At the PBEsol level, ordered Ge₀.₅Sn₀.₅S₀.₂₅Te₀.₇₅ (space group Pmmm) shows a formation energy from the elements of -0.19 eV per atom.
At the BLYP level, Cd2Hg2ZnTe5 (space group I-4m2) (remark: doubtful: it includes the strain energy of another functional's geometry) shows a formation energy from the elements of -0.28 eV per atom.
According to PET-OMat-S (machine-learned potential), Hf3B2 (space group P4/mbm) has a formation energy from the elements of -0.44 eV per atom.
According to rev-vdW-DF2, NaCuBi₂O₂S₂ (space group P-4m2) has a formation energy from the elements of -0.92 eV per atom.
According to r²SCAN, ordered Cs₀.₅Rb₀.₅Cu₂As (space group Pmm2) (remark: doubtful: it includes the strain energy of another functional's geometry) has a formation energy from the elements of -0.21 eV per atom.
According to PBEsol, Mg3Zn2CdS3Se3 (space group Cm) has a formation energy from the elements of -0.99 eV per atom.
According to rVV10, SnReSSe3 (space group Pm) has a formation energy from the elements of -0.22 eV per atom.
According to PET-OMAD-S+D3(BJ) (machine-learned potential), YScInN3 (space group Imm2) has a formation energy from the elements of -1.35 eV per atom.
According to SCAN, PbTiAs₂O₈ (space group C2/m) (remark: doubtful: it includes the strain energy of another functional's geometry) has a formation energy from the elements of -1.90 eV per atom.
According to PBEsol, Mg₃STe₂ (space group Imm2) has a formation energy from the elements of -0.99 eV per atom.
At the AM05 level, Mg₄La₂PtZn (space group Amm2) shows a formation energy from the elements of -0.40 eV per atom.
According to r²SCAN, RuCu₂O₂F₄ (space group C2/m) has a formation energy from the elements of -1.40 eV per atom.